Computed values

1. low-density non-crystalline InGaZnO4 (mass density 5.24 g/cm³), Ga atom (bonded to 4 O; 3.97 Å from the defect) at an O vacancy holding two H (charge 0; as two H on metals; the missing O was bonded to 2 In and 2 Zn; nearest metals Zn at 2.1 Å, In at 2.2 Å, Zn at 2.6 Å, In at 3.2 Å and Ga at 3.4 Å): r2SCAN (remark: not checked against measurements; a learned potential made the glass; includes a lasting rearrangement of the glass; with the core hole its sign may differ) initial-state chemical shift of the Ga 1s binding energy from its mean in the defect-free film 0.38 eV, initial-state gallium 1s core-electron binding energy minus that of the same atom without the defect 0.28 eV